Relaxed structures from a DFT study of 4H-SiC (P63mc) with O on 2.78% of the C sites (1.3×10²¹ cm⁻³); periodic array of neutral dopants, site beside 4 Si (quasi-cubic), at the undoped r2SCAN lattice

They can include metastable forms, forms that only their symmetry keeps from distorting, and reference structures, such as a clean host or a free molecule. Many lattices were held, and may come from another functional.

A doped cell (35 C, 1 O and 36 Si atoms), relaxed in r2SCAN on the undoped crystal's lattice:
72
Lattice="9.2335 0 0 -4.6167 7.9964 0 0 0 10.0772" pbc="T T T"
Si 3.081 0.003 0.001
Si 6.152 0.003 0.001
Si 1.543 2.667 0.001
Si 4.617 2.665 0.007
Si 7.691 2.667 0.001
Si 0 5.331 -0.001
Si 3.078 5.327 0.001
Si 6.155 5.327 0.001
O 0 0 1.83
C 3.078 0.005 1.885
C 6.155 0.005 1.885
C 1.543 2.664 1.885
C 4.617 2.665 1.892
C 7.69 2.664 1.885
C 0 5.331 1.883
C 3.082 5.328 1.885
C 6.152 5.328 1.885
Si 3.08 1.778 2.516
Si 6.153 1.778 2.516
Si -1.533 4.446 2.523
Si 1.533 4.446 2.523
Si 4.617 4.44 2.516
Si 0 7.101 2.523
Si 0 1.896 2.554
Si -2.975 7.048 2.554
Si 2.975 7.048 2.554
C 0 1.774 4.411
C 3.077 1.776 4.411
C 6.157 1.776 4.411
C -1.54 4.442 4.414
C 1.54 4.442 4.414
C 4.617 4.444 4.411
C -3.08 7.109 4.411
C 0 7.109 4.414
C 3.08 7.109 4.411
Si 0 0 5.038
Si 3.083 0.003 5.043
Si 6.15 0.003 5.043
Si 1.544 2.669 5.043
Si 4.617 2.665 5.037
Si 7.69 2.669 5.043
Si 0 5.331 5.042
Si 3.078 5.325 5.043
Si 6.156 5.325 5.043
C 0 0 6.926
C 3.077 0 6.929
C 6.157 0 6.929
C -1.539 2.664 6.929
C 1.539 2.664 6.929
C 4.617 2.665 6.926
C -3.079 5.332 6.929
C 0 5.331 6.93
C 3.079 5.332 6.929
Si 1.54 0.889 7.557
Si 4.617 0.89 7.56
Si 7.693 0.889 7.557
Si 0 3.554 7.56
Si 3.079 3.553 7.56
Si 6.154 3.553 7.56
Si -1.539 6.219 7.56
Si 1.539 6.219 7.56
Si 4.617 6.218 7.557
C 1.535 0.886 9.461
C 4.617 0.89 9.454
C 7.698 0.886 9.461
C 0 3.552 9.455
C 3.079 3.553 9.454
C 6.155 3.553 9.454
C -1.541 6.221 9.455
C 1.541 6.221 9.455
C 4.617 6.223 9.461
Si 0 0 9.993

A doped cell (35 C, 1 O and 36 Si atoms), relaxed in r2SCAN on the undoped crystal's lattice:
72
Lattice="9.2335 0 0 -4.6167 7.9964 0 0 0 10.0772" pbc="T T T"
Si 6.171 0.001 0.017
Si 4.629 2.671 0.005
Si 3.088 5.341 0.016
O 0.405 0.23 1.643
C 3.087 -0.001 1.88
C 7.702 2.644 1.878
C 1.544 2.67 1.88
C 4.627 2.67 1.89
C -0.007 5.325 1.883
C 3.059 5.302 1.892
C 6.143 5.345 1.878
C 1.505 7.991 1.892
Si 0.017 1.814 2.502
Si 3.086 1.78 2.507
Si 6.155 1.759 2.516
Si -1.538 4.441 2.516
Si 1.534 4.442 2.518
Si 4.603 4.448 2.516
Si -3.035 7.102 2.502
Si -0.001 7.101 2.519
Si 2.947 7.031 2.627
C -0.007 1.747 4.38
C 3.076 1.774 4.403
C 6.15 1.763 4.413
C -1.549 4.435 4.409
C 1.524 4.426 4.411
C 4.603 4.442 4.413
C -3.106 7.115 4.38
C -0.02 7.101 4.412
C 3.02 7.073 4.493
Si 3.069 0 5.024
Si 1.536 2.655 5.024
Si 4.614 2.662 5.032
Si 7.687 2.653 5.025
Si -0.006 5.326 5.036
Si 6.142 5.328 5.025
Si 4.582 7.975 5.026
Si 3.053 5.308 5.067
Si 1.508 7.984 5.067
C 0.009 0.004 6.922
C 3.086 0 6.91
C -1.531 2.661 6.919
C 1.545 2.67 6.909
C 4.621 2.666 6.923
C -3.076 5.338 6.919
C 0.004 5.332 6.925
C 3.084 5.324 6.95
C 6.154 0.006 6.95
Si 1.559 0.899 7.526
Si 0.008 3.555 7.55
Si 6.161 3.555 7.548
Si -1.533 6.224 7.55
Si 4.621 0.894 7.563
Si 7.703 0.888 7.559
Si 3.086 3.553 7.563
Si 1.543 6.22 7.567
Si 4.622 6.225 7.559
C 1.588 0.915 9.402
C 0.013 3.557 9.445
C 6.167 3.559 9.446
C -1.528 6.227 9.445
C 4.639 0.896 9.455
C 7.728 0.887 9.475
C 3.097 3.567 9.455
C 1.55 6.224 9.461
C 4.634 6.246 9.475
Si 0.071 0.039 9.977
Si 3.103 0.01 10.068
Si -1.528 2.674 10.07
Si 1.561 2.68 10.068
Si -3.064 5.333 10.07
Si 0.008 5.334 10.075

A doped cell (35 C, 1 O and 36 Si atoms), relaxed in r2SCAN on the undoped crystal's lattice:
72
Lattice="9.2335 0 0 -4.6167 7.9964 0 0 0 10.0772" pbc="T T T"
Si 0.001 0.25 0.022
Si -3.09 5.373 0.012
Si 3.092 5.373 0.012
C 4.618 2.631 1.888
C 1.575 2.686 1.858
C 7.661 2.686 1.858
C 0.001 5.32 1.887
C 3.064 5.275 1.899
C 6.172 5.275 1.899
C -1.599 7.971 1.894
C 1.601 7.971 1.894
Si 0.001 1.777 2.277
O 4.617 7.435 2.319
Si 3.068 1.761 2.516
Si 6.168 1.761 2.517
Si -1.529 4.416 2.521
Si 1.531 4.416 2.521
Si 4.617 4.401 2.532
Si 0.001 7.092 2.519
Si -3.033 6.961 2.625
Si 3.035 6.961 2.626
C 0.001 1.719 4.293
C 3.081 1.758 4.407
C 6.155 1.757 4.407
C -1.534 4.421 4.414
C 1.536 4.421 4.414
C 4.618 4.428 4.429
C 0.001 7.092 4.408
C -3.044 7.069 4.47
C 3.046 7.069 4.47
Si -1.52 2.633 4.994
Si 1.522 2.633 4.994
Si 4.618 2.647 5.039
Si 0.001 5.314 5.039
Si 4.618 7.976 5.019
Si 3.073 5.3 5.074
Si 6.163 5.3 5.074
Si -1.523 7.983 5.054
Si 1.525 7.983 5.054
C 0.001 0.016 6.911
C 3.09 -0.001 6.929
C 6.146 0 6.929
C -1.534 2.669 6.894
C 1.537 2.67 6.894
C 4.618 2.66 6.926
C 0.001 5.334 6.927
C 3.087 5.337 6.955
C 6.149 5.337 6.954
Si 1.55 0.902 7.53
Si 7.686 0.902 7.53
Si 0.001 3.553 7.541
Si 4.618 0.889 7.572
Si 3.082 3.559 7.552
Si 6.153 3.558 7.552
Si -1.537 6.222 7.564
Si 1.539 6.222 7.565
Si 4.618 6.259 7.598
C 1.588 0.947 9.4
C 7.648 0.947 9.4
C 0.001 3.565 9.441
C 3.101 3.597 9.442
C 6.134 3.597 9.442
C 4.618 0.894 9.472
C -1.538 6.232 9.457
C 1.54 6.233 9.458
C 4.618 6.345 9.532
Si 3.066 0.011 10.07
Si 6.169 0.011 10.07
Si 1.571 2.704 10.052
Si 4.618 2.678 10.075
Si 7.665 2.705 10.052
Si 0.001 5.339 10.073

A doped cell (35 C, 1 O and 36 Si atoms), relaxed in r2SCAN on the undoped crystal's lattice:
72
Lattice="9.2335 0 0 -4.6167 7.9964 0 0 0 10.0772" pbc="T T T"
Si 7.703 2.648 0.015
Si 1.525 2.651 0.012
Si 4.622 2.668 0.009
Si -0.011 5.325 0.002
Si 6.144 5.347 0.015
Si -1.558 7.992 0.012
O 4.139 7.721 1.467
C 3.116 0.032 1.889
C -1.467 2.598 1.907
C 1.586 2.682 1.889
C 4.66 2.69 1.894
C -0.008 5.327 1.888
C 3.05 5.289 1.877
C -3.1 5.427 1.907
C 1.489 7.993 1.877
Si 2.955 7.037 2.443
Si 3.123 1.803 2.523
Si 6.187 1.771 2.519
Si -1.541 4.441 2.519
Si 1.525 4.426 2.522
Si 4.628 4.473 2.519
Si -0.022 7.104 2.522
Si 0.169 1.714 2.621
Si -3.048 7.286 2.621
C 3.111 7.127 4.34
C 3.093 1.786 4.423
C 6.171 1.784 4.413
C -1.531 4.447 4.409
C 1.545 4.448 4.415
C 4.631 4.452 4.413
C 0.008 7.111 4.415
C 0.019 1.807 4.486
C -3.042 7.11 4.486
Si 0.022 0.013 5.038
Si 6.168 0.007 5.012
Si -1.531 2.683 5.046
Si 4.633 2.675 5.04
Si -3.059 5.329 5.046
Si 0.004 5.333 5.039
Si 3.09 5.338 5.012
Si 3.099 0.011 5.067
Si 1.559 2.679 5.067
C -1.545 2.676 6.927
C 4.624 2.67 6.931
C -3.072 5.321 6.927
C -0.005 5.328 6.928
C 3.069 5.327 6.901
C 1.531 7.991 6.901
C 4.599 7.986 6.929
C 3.075 0.006 6.951
C 1.543 2.66 6.951
Si 7.669 0.898 7.524
Si 1.535 6.217 7.546
Si 4.612 6.193 7.524
Si 1.522 0.879 7.572
Si 4.613 0.893 7.559
Si 3.08 3.549 7.559
Si -0.003 3.552 7.565
Si 6.16 3.556 7.578
Si -1.542 6.218 7.565
C 4.591 0.893 9.45
C 7.638 0.897 9.395
C 3.068 3.529 9.45
C 1.527 6.213 9.444
C 4.596 6.167 9.395
C 1.475 0.852 9.498
C -0.004 3.547 9.459
C 6.163 3.558 9.48
C -1.547 6.22 9.459
Si 4.501 7.929 9.921
Si 3.058 5.301 10.062
Si 1.503 7.994 10.062
